DFT results

Formula & Symmetry & Case & Functional & True shear stress (at 21% shear strain) [GPa] & True shear stress (at 24.5% shear strain) [GPa] & True shear stress (at 28% shear strain) [GPa] & True shear stress (at 31.5% shear strain) [GPa] \\
\hline
wolfram (W) & Pm-3n & A15 structure, (011)[100] shear, all other stress components relaxed & PBEsol & 19.3 & 20.2 & 20.0 & 19.8 \\